Calculations on diffusion of Ti along the Σ3 (111) symmetric tilt grain boundary with a [1-10] tilt axis in bcc W with GGA-PBEsol (remark: the same calculation in r2SCAN missed its lab check) yield a vacancy-mediated migration barrier of substitutional Ti on W sites along [1-10], as an Ti–vacancy pair of 1.72 eV, a vacancy-mediated migration barrier of substitutional Ti on W sites along [11-2], as an Ti–vacancy pair of 1.72 eV, an Em(Ti_i) along [1-10], interstitial or interstitialcy of 1.71 eV and an Em(Ti_i) along [11-2], interstitial or interstitialcy of 1.71 eV.